Computed values

* zinc-blende InP, O-Si pair (O$_\text{P}$–Si$_\text{In}$), charge +2, atom: O with 1 Si at 1.63 Å and 1 In at 2.26 Å, part of the defect: r2SCAN Bader charge of O (ground state) -1.47 e
* HOCl + SiH$_{4}$ → HCl + SiH$_{3}$(OH) (in water), undissociated species, c = 1 mol/L, pure H2O as implicit solvent only: DLPNO-CCSD(T)/CBS//B3LYP-D4 plus ωB97M-V/SMD solvation (remark: checked against only a few measurements) Gibbs energy of reaction at 25 °C -334.4 kJ/mol
* the reaction Ni(EtCp)2(g) + SiH4(g) → NiSi(s) + EtCpH(g) + cyclo[C(CHCH3)CHCHCHCH](g) + 2 H2(g), EtCpH: 1-ethylcyclopentadiene: optB88-vdW//rev-vdW-DF2 (remark: this method missed its lab check, putting depositions too far uphill) electronic reaction energy -0.79 eV, reaction free energy with each gas at 1 bar (200 °C) -2.15 eV, reaction free energy with each gas at 1 bar (300 °C) -2.40 eV, reaction free energy with each gas at 1 bar (400 °C) -2.65 eV
* Si in Fd-3m, interstitial Co at the perfect 60° dislocation, Burgers vector 1/2⟨110⟩, line along ⟨110⟩, glide plane (111), core structure: glide set, with a 5/7 ring and its core atoms paired along the line, one defect per 15.4 Å of line: r2SCAN (remark: this method missed its lab check) binding energy to the dislocation (positive if they attract, charge 0) 0.72 eV